Simulation summary

reaction NbF4(g) → NbF3(g) + F(g) / PBE0-D3(BJ)//ωB97X-D3(BJ) (remark: not checked against measurements; a ground state's spin is unsure) / BDE at 0 K 5.60 eV